Calculated properties

Compound & Case & Functional & Remark & Isotropic hyperfine constant a_iso of rhodium-103 [MHz] & Anisotropic ¹⁰³Rh hyperfine constant b (A∥ = a + 2b) [MHz] \\
\hline
c-indium oxide & rhodium-on-indium substitution, charge +2, spin 1, on the In site with 6 O at a mean 2.18 Å, about Ci symmetry, nucleus: Rh with 6 O at 1.87 to 2.03 Å, part of the defect and with the most spin & r²SCAN on HSE06 geometries & transition-metal guests' couplings missed their lab check; the orbital term is left out, and may be large & 31.6 & -8.89 \\